## Zn2TeSe (I-42d)
HSE06 hybrid DFT results
calculated least direct gap: 2.22 eV
lab value: ZnSe0.5Te0.5 (alloy, F-43m): band gap = 2.12 eV

## Dy(CN2)F (Cmcm)
HSE06 hybrid DFT results
remark: 4f levels left out
calculated least direct gap: 4.06 eV
calculated band gap with spin-orbit coupling: 4.04 eV